Computed values

Within RPBE//rev-vdW-DF2, MoO₂Br₂* → MoO₂Br* + Br* on Mo(111) (remark: the barrier may be too low, as DFT didn't follow the whole path; it probably has a faster way to split) is found to have a reaction barrier measured from the adsorbed reactant of 0.04 eV and an energy of the activated complex relative to the reactant in the gas phase of -4.49 eV.

CH₃NH₂(a) → CH₃(a) + NH₂(a) at the Si-terminated NiSi₂(111) surface was studied in r²SCAN+rVV10//rev-vdW-DF2 (remark: the same calculation in rev-vdW-DF2 missed its lab check), where its reaction barrier measured from the adsorbed reactant equals 1.89 eV and its energy of the activated complex relative to the reactant in the gas phase equals 0.63 eV.

the reaction cyclo[CCHCHCHCHCH]* → CHCHCHCCHCH* on Ru(10-11) was studied in r²SCAN+rVV10//rev-vdW-DF2 (remark: the same calculation in rev-vdW-DF2 missed its lab check), where its reaction barrier measured from the adsorbed reactant equals 1.10 eV.

HCOOH* → COOH* + H* on Rh(111) precovered with 6.0 Cl/nm² (supercell area of 1.01 nm²) was studied in optB88-vdW//rev-vdW-DF2 (remark: the same calculation in rev-vdW-DF2 missed its lab check on clean surfaces' barriers), where its reaction barrier measured from the adsorbed reactant equals 0.60 eV and its reverse reaction barrier with respect to separately adsorbed products equals 0.80 eV.

the reaction CHCHCHC* → CHCHCH* + C* on Si-terminated C54-TiSi2(111) was studied in rev-vdW-DF2 (remark: this method missed its lab check; the surface itself rearranges; the saddle has no imaginary mode on a rigid slab; the barrier may be too low, as DFT didn't follow the whole path), where its reaction barrier measured from the adsorbed reactant equals 1.39 eV.

Within RPBE//rev-vdW-DF2, PH₂* → PH* + H* on Ir(111) is found to have a reaction barrier measured from the adsorbed reactant of 0.30 eV.

scission of CHCHCHCHCH* into CHCHCCHCH* and H* on the (100) face of the δ phase of Ni₂Si terminated by Ni (axes b < a < c) was studied in optB88-vdW//rev-vdW-DF2 (remark: the same calculation in rev-vdW-DF2 missed its lab check), where its reaction barrier measured from the adsorbed reactant equals 0.97 eV.

the reaction CH2CC(C)CHCHC* → CH2CCCHCHC* + C* on Ni/Si-terminated NiSi(111) was studied in rev-vdW-DF2 (remark: this method missed its lab check), where its reaction barrier measured from the adsorbed reactant equals 1.49 eV.

the transfer of an N,N'-diisopropylacetamidinato ligand from Al(iPr-amd)(CH₃)₂* to the Al/Co-terminated CoAl(110) surface, leaving Al(CH₃)₂* (iPr-amd: N,N'-diisopropylacetamidinate) was studied in RPBE//rev-vdW-DF2 (remark: the reactant is unbound in this method, so this means little), where its reaction barrier measured from the adsorbed reactant equals 0.01 eV.

Within optB88-vdW//rev-vdW-DF2, the surface reaction Mo(HCl)NCl₃(ads) → MoNCl₃(ads) + HCl(ads) on Mo/N-terminated β-Mo₂N(001) (remark: the same calculation in rev-vdW-DF2 missed its lab check; only an estimate, as no saddle converged) is found to have a reaction barrier measured from the adsorbed reactant of 0.20 eV.

Within optB88-vdW//rev-vdW-DF2, the SiBr(a) → Br(a) + Si(a) dissociation step on the Si-terminated (112) facet of tetragonal MoSi₂ (remark: the same calculation in rev-vdW-DF2 missed its lab check; the surface itself rearranges) is found to have a reaction barrier measured from the adsorbed reactant of 0.14 eV.

SiF₂I* -> SiFI* + F* on RhSi(011) with the MnP structure, Si-terminated, in the b < a < c setting was studied in rev-vdW-DF2 (remark: this method missed its lab check), where its reaction barrier measured from the adsorbed reactant equals 0.23 eV.